First-principles data

Q: What does GGA-PBEsol give for pyrite-type MgF2 (pressure: 20 GPa)?
A: The mean electron mass is 0.51 electron masses.

Q: What does GGA-PBEsol give for GeSi3O8 (P2/m) (-1% biaxial strain in the (010) plane)?
A: The mean electron mass is 0.47 electron masses.

Q: What does GGA-PBEsol give for Ba2ZrSnO6 (P4/mmm) (+3% strain along [001], no Poisson relaxation)?
A: The mean electron mass is 0.30 electron masses.

Q: What does PBE+D3(BJ) give for InGaS2 (P63mc) (-1.5% biaxial strain in the (0001) plane)?
A: The mean electron mass is 0.18 electron masses.

Q: What does GGA-PBEsol give for KH2PO3S (Cm) (+1% biaxial strain parallel to (100))?
A: The mean electron mass is 0.45 electron masses.

Task: estimate the GGA-PBEsol result for K2ZrO3 (Pnma) (applied [001]–[010] shear of +6.75%).
Answer: mean electron mass 0.52 electron masses

Task: estimate the mBJ result for Na2GeO3 (Cmc21) (pressure: 20 GPa).
Answer: mean electron mass 0.61 electron masses

Q: What does GGA-PBEsol give for La4LuSc3O12 (P-1) ([001] axis strained uniaxially by -1%)?
A: The mean electron mass is 1.33 electron masses.